DFT results

Task: estimate the HSE06 hybrid DFT result for Co substituting for Hf in monoclinic hafnia in P21/c (net spin 3 μB at charge +2 and 2 μB at charge +1, in a metastable form at charge +2) (remark: the same atoms are lower as another defect; the spin is unsure).
Answer: ΔQ (+2/+1) 3.20 amu^½ Å and largest atom displacement on changing charge state, +2/+1 0.15 angstrom

Q: What does r2SCAN meta-GGA give for Ru on Zr's site in monoclinic ZrO2 in P21/c (net spin 2 μB at charge 0 and 1 μB at charge -1)?
A: The ΔQ (0/-1) is 1.27 amu^½ Å and the largest atom displacement on changing charge state, 0/-1 is 0.11 angstrom.

Task: estimate the HSE06 hybrid DFT result for Sb substituting for Si in beta-silicon nitride (net spin 0 μB at charge +1 and 1 μB at charge 0) (remark: one charge is never the lowest (negative U)).
Answer: ΔQ (+1/0) 2.48 amu^½ Å and largest atom displacement on changing charge state, +1/0 0.23 angstrom

Task: estimate the HSE06 hybrid DFT result for a substitutional Mn impurity in Si (silicon) (net spin 4 μB at charge -1 and 5 μB at charge -2).
Answer: ΔQ (-1/-2) 1.52 amu^½ Å and largest atom displacement on changing charge state, -1/-2 0.09 angstrom